First-principles data

Within rSCAN, a neutral germanium-on-silicon antisite defect ($\mathrm{Ge_{Si}}$) (next to 4 C) in Si$_{2}$CGe (R3m, No. 160) (32-atom cell, from the pure elements) (remark: doubtful: it includes the strain energy of another functional's geometry) is found to have a formation energy of 0.8 eV.

Within PET-MAD-S 1.6 (machine-learned potential), Ga$_{3}$BP$_{4}$ (P-43m, No. 215) is found to have a bulk modulus of 95 GPa.

Al4SbP3 (P-43m) was studied in LDA (remark: doubtful: it includes the strain energy of another functional's geometry), where its energy of mixing from AlP and AlSb in the F-43m structure equals 57.92 meV/atom.

A two-dimensional crystal of orthorhombic GeS (Pnma, No. 62) (5 layers) was studied in rev-vdW-DF2 (remark: doubtful), where its cleavage energy equals 0.5 J/m².

S substituting for Cl in AgCl (R-3m) (under -3% of biaxial strain in the (111) plane, 6.25% S) was studied in PBE, where its lattice constant a equals 3.845 Å, its lattice constant c equals 10.23 Å, its mean distance from the doped site to its 6 nearest neighbours equals 2.563 Å and its change in volume per atom equals 0.863 %.

The (010) face of Ga$_{2}$AlAs$_{2}$Sb (Cm, No. 8) (6.3 Å film) was studied in HSE06@PBE, where its electron affinity equals 4.5 eV.

Within PW91, the (001) surface of C54 TiSi2 (Fddd) (10.6 Å film) (remark: doubtful: it includes the strain energy of another functional's geometry) is found to have a surface energy of 1.8 J/m².

Within PBEsol, the (11-20) face of ordered Ta$_{0.5}$Nb$_{0.5}$N (P-6m2, No. 187) (7.3 Å film) is found to have a density of states within about 0.2 eV of the Fermi level of 0.512 states/eV per atom.